Simulation summary

## Ga vacancy near the HfO2/GaAs(110) interface, d = 1.1 Å from interface 2 on the GaAs side, lower GaAs (110) face contacting HfO2, 3×As + 1×O coordination
HISS results
remark: one site in one model; a metastable level in HSE06; includes a wider rearrangement of the stack; not converged with the cell's size; the same calculation in HSE06 missed its lab check
thermodynamic charge-state transition energy (-2/-3) from the valence band top of GaAs: 0.50 eV